Calculated properties

Pb2HgSnSe4 in P2/m
functional: PBEsol
compression modulus: 57 GPa

Ga2STe2 in Cc
functional: PBEsol
compression modulus: 26 GPa

ZnCdMg2Te4 in Pmm2
functional: PBEsol
compression modulus: 40 GPa

L12 Ni3Ti
functional: GAM
compression modulus: 162 GPa

PbSrO3 in R-3
functional: PBEsol
compression modulus: 102 GPa

ZnSrO2 in P3121
functional: vdW-DF-cx
compression modulus: 107 GPa

Na4Ca4AsP3 in P-43m
functional: PET-OMAD-S (machine-learned potential)
compression modulus: 38 GPa

PbGeO4 in P-421m
functional: PET-OMAD-S (machine-learned potential)
compression modulus: 163 GPa

Ni2PtFe3 in Cmmm
functional: PBEsol
compression modulus: 222 GPa

Sc2YGaN4 in C2/m
functional: PBEsol
compression modulus: 192 GPa

Cd2Hg2SSe3 in Pm
functional: PET-MAD-S 1.6 (machine-learned potential)
compression modulus: 49 GPa

Mo8W2NbTa in P-1
functional: PBEsol
compression modulus: 273 GPa

TiCu4Se4 in I-42m
functional: PBEsol
compression modulus: 76 GPa

AgPd2Zr in I4/mmm
functional: PBEsol
compression modulus: 172 GPa

AlRuZr4C2 in P-6m2
functional: PBEsol
compression modulus: 154 GPa

CoTi3 in Immm
functional: PBEsol
compression modulus: 144 GPa

Ca2Cl3F in Pmn21
functional: PBEsol
compression modulus: 31 GPa

Bi4Y4Gd3La in C2/m
functional: PBEsol
compression modulus: 60 GPa

ScHfGa6 in P4/mmm
functional: PBEsol
compression modulus: 95 GPa

RbScCdF6 in P312
functional: PBEsol
compression modulus: 28 GPa

B2NP in Pmn21
functional: PBEsol
compression modulus: 228 GPa

MnCuSe2 in P-4m2
functional: r2SCAN+rVV10
compression modulus: 30 GPa

Cs2Li2SSe in P4mm
functional: PBEsol
compression modulus: 22 GPa

Sn2AsTe in R-3m
functional: SevenNet-0 (machine-learned potential)
compression modulus: 39 GPa

Ti4MoPd in P4/mmm
functional: EAM (force field)
remark: doubtful: the cell is unstable against strain in DFT
compression modulus: 144 GPa

Ag2W in Immm
functional: EAM (force field)
compression modulus: 141 GPa

AlGaMgS2Te2 in P1
functional: PBEsol
compression modulus: 34 GPa

Ag3AuAl in Cm
functional: PET-OMAD-S (machine-learned potential)
compression modulus: 116 GPa

SnCd2GeN4 in I-4
functional: B3LYP
compression modulus: 136 GPa

PtYLiSi in F-43m
functional: PBEsol
compression modulus: 116 GPa

LuYSbTe in C2/m
functional: PET-OMAD-S (machine-learned potential)
compression modulus: 57 GPa

ZrAuPdAl in F-43m
functional: PBEsol
compression modulus: 159 GPa